- ordered Ga₀.₇₅Al₀.₂₅P (P-43m, No. 215), F_P defect, an ordered alloy: DD-RSH-CAM F–Al nearest-neighbour bond length for charge +2 1.74 Å, displacement of F from the lattice site in charge state +2 0.52 Å, F–Al nearest-neighbour bond length for charge 0 1.78 Å, displacement of F from the lattice site in charge state 0 1.16 Å, F–Al nearest-neighbour bond length for charge -2 1.68 Å, displacement of F from the lattice site in charge state -2 1.21 Å
- clean 2×1-reconstructed Si(001) surface, band of the antisymmetric stretch of H bonded to Ge and Si (one mode per cell) at the reacting site after the step Ge2H6(g) → Ge2H5* + H* (at neighbouring atoms of two dimers in one row (bare Si and bare Ge)), 2.4 nm² cell: r2SCAN+rVV10 (remark: the product may have lower forms) harm. freq. 1591 1/cm, harmonic frequency with H replaced by D 1128 1/cm
- hafnium diboride (HfB₂) (P6/mmm, No. 191), carbon trapped by the hafnium vacancy: RPBE on rescaled r2SCAN geometries (remark: not checked against measurements) log10 of the vacancy-to-host-atom ratio at which half of the carbon is trapped at 100 °C -16.8, log10 of the vacancy-to-host-atom ratio at which half of the carbon is trapped at 400 °C -10.0, log10 of the vacancy-to-host-atom ratio at which half of the carbon is trapped at 800 °C -6.9
- the aqueous conversion of [Cu(C6H5N3)2(H2O)]⁺ (T-shaped, singlet, ligand bound by 2 ring N, protonated at ring N ×2) to [Cu(C6H5N3)2]⁺ (linear, singlet, ligand bound by 2 ring N, protonated at ring N ×2), balanced by liquid water; ligand, in any protonation state: benzotriazole: PBE0-D3(BJ)/SMD//B3LYP-D4 with no outer waters (remark: not checked against measurements) standard free energy change ΔG° at 25 °C -7.0 kJ/mol
- ferroelectric orthorhombic hafnium oxide, Si_Hf–Mg_Hf pair, charge -1, spin 1/2, about C1 symmetry, nucleus: Mg with 6 O at 2.03 to 2.40 Å, part of the defect, 2.84 Å from the atom with the most spin: PBEsol on HSE06 geometries (remark: this charge is never the stable one; the electron may be partly the host's own) e²qQ/h for ²⁵Mg -5.59 MHz, Voronoi spin population of the atom 0.000 electrons
- zinc-blende ZnS(110), with one H2S for each top Zn, a third of them split into SH and H, Cl atom (in Cl3Ti; bonded to Ti; one of 3 alike) of the adsorbed product of the step S-H* + TiCl4 → S-TiCl3* + HCl, coverage 0.82 per nm²: r2SCAN ΔSCF on r2SCAN+rVV10 geometries (remark: not checked against measurements; the surface is metastable, as it has a lower form; the product may have lower forms) Cl 2p3/2 core-level shift (CLS) from the line of Cl bound to Ti in gas-phase TiCl₄ -2.13 eV, Cl 2p3/2 binding-energy shift excluding final-state relaxation, relative to Cl bound to Ti in gaseous TiCl₄ -0.83 eV, screening contribution to the Cl 2p3/2 binding energy shift with respect to Cl bound to Ti in gaseous TiCl₄ -1.30 eV
- β-Si3N4(0001) with 6.0 NH2 and 6.0 NH per nm², band of the rock of CH3 bonded to N (mixed with the antisymmetric deformation of CH3 bonded to N; the highest in wavenumber of 3 such; one mode per cell) at the reacting site after the step N-H* + Mo(NtBu)2(NMe2)2 → N-Mo(NtBu)2(NMe2)* + HNMe2, 1.5 nm² cell: r2SCAN+rVV10 (remark: not checked against measurements; the product may have lower forms) per-cell infrared absorption intensity for light polarized normal to the surface 1.0 km/mol
- bare rutile SnO2(110), O atom (in C2H3O2; bonded to C, and to Sn of the surface; one of 2 alike) of reacted acetic acid (split into C2H3O2 (on Sn) and H (on O)), coverage 0.78 per nm²: r2SCAN ΔSCF on r2SCAN+rVV10 geometries (remark: its lab check passed, but had no case like this; other products may be lower) O 1s BE (vs. E_vac of the adsorbate-free surface, one-point calibration to experiment) 538.60 eV, EB(O 1s) − EB(substrate O 1s) 1.66 eV, initial-state O 1s chemical shift referenced to the substrate signal 0.60 eV, final-state (screening) contribution to the O 1s binding energy shift from the substrate line 1.06 eV
- β-Ga₂O₃ (space group C2/m) doped with 3.2×10²¹ cm⁻³ Y (8.33% substitution on the Ga sublattice), periodic array of neutral dopants, site beside 6 O, at the undoped r2SCAN lattice, no spin-orbit coupling: LAK on r2SCAN geometries (remark: not checked against measurements) rms electron–impurity matrix element times supercell volume at momentum transfer 0.87 Å⁻¹, 1.74 eV from the band edge 25 eV Å³
- clean (110)-oriented In₀.₅Ga₀.₅As surface, O atom (bonded to Ru) of intact adsorbed RuO4, coverage 0.69 per nm²: r2SCAN on r2SCAN+rVV10 geometries (remark: the alloy is an ordered stand-in; a bond of the surface opens) O Bader charge (ground state) -0.60 e
- molybdenum (Mo) (Im-3m, No. 229), (100) cleavage through a layer of substitutional Zn on Mo sites, 2.52 Zn per nm² or 1 per 4 primitive cells of the plane, neutral cell, cut between atomic planes 1.58 Å apart, with Zn on the relaxed surface after cleaving: r2SCAN (remark: r2SCAN probably overstates the clean faces' magnetism) vacuum work function (of the face with Zn) 3.73 eV
- gas-phase dissociative ionization e⁻ + BMe3(SMe2) → BMe3⁺ + Me2S + 2 e⁻: B2GP-PLYP-D3(BJ)//ωB97X-D3(BJ) (remark: not checked against measurements) thermodynamic threshold energy at 0 K 10.09 eV